Calculated properties

rev-vdW-DF2 run on single molybdenum solute atom on a substitutional site 4.3 Å below the (111) surface of rhodium finished: Δz of Mo from the topmost clean-surface atoms (positive outward) = -4.32 angstrom, distance of Mo from the ideal lattice position = 0.01 angstrom, shortest Mo–Rh distance = 2.66 angstrom, Bader charge on Mo = 0.99 e, largest host-lattice atomic displacement u_max = 0.04 angstrom